ZnV2O6 [Pbcn], temperature: 300 by Boltzmann equation in the hybrid HSE06 => mean lattice thermal conductivity in HSE06 at 300 K 2.15 W/(m K), lattice thermal conductivity in its worst direction at 300 K by the Boltzmann equation in HSE06 1.59 W/(m K), ratio of the best direction's lattice thermal conductivity to the worst's at 300 K by the Boltzmann equation in HSE06 1.95, mean width of the phonons, as a share of their frequency, in HSE06 at 300 K 4.2 %, share of the lattice thermal conductivity that is tunnelling between modes at 300 K by the Boltzmann equation in HSE06 35.32 %
YSb [P-6m2] by Boltzmann transport at a constant relaxation time (r2SCAN's bands fitted to HSE06's, with spin-orbit coupling) => Seebeck coefficient with 10²⁰ holes per cm³ at 600 K from the bands alone 54 μV/K, ratio of the best axis's peak power factor with electrons at 600 K to the worst axis's at that doping 1.9, complexity factor with 10²⁰ electrons per cm³ at 600 K 10.4, complexity factor with 10²⁰ holes per cm³ at 600 K 4.8
DyInI$_{3}$Br [Pc, monoclinic] by r2SCAN+rVV10 => bulk modulus 15 GPa
Li$_{2}$Pd$_{2}$H$_{3}$ [Cmmm, orthorhombic], (021) face by DFT-r2SCAN => work function 4.15 eV
Zn(OH)$_{2}$·H$_{2}$O [P1, triclinic] by DFT-r2SCAN (remark: without LO-TO splitting) => highest zone-center phonon frequency 3745 cm-1
WRe$_{2}$N [P-6m2, hexagonal] by DFT-r2SCAN => net magnetic moment 0.00 μB/atom
Zn$_{2}$Si$_{2}$AsP$_{3}$ [C2, monoclinic] by DFT-r2SCAN => formation energy -0.37 eV/atom
SrTh$_{2}$B$_{2}$O$_{8}$ [R-3m, rhombohedral] by r2SCAN+rVV10 => lowest optical vibration 51 cm⁻¹, highest vibration at Γ, with the longitudinal shift 1047 cm⁻¹, total width of the hyperbolic ranges 379 cm⁻¹, lowest polar vibration 122 cm⁻¹
HfGeI$_{6}$ [R3, rhombohedral] by DFT-r2SCAN => formation energy -0.80 eV/atom
NaMnHTe [P-6m2, hexagonal] by r2SCAN+rVV10 => largest atomic moment 3.72 μB, magnetisation 0.00 T, lead of parallel spins over the best other order -142.1 meV per magnetic atom
Sc$_{3}$ZnN [Pm-3m, cubic] by DFT-PBEsol => bulk modulus 113 GPa
Rb2NaBiF6 [P21/c] by DFT-HSE06 => calculated least direct gap 6.51 eV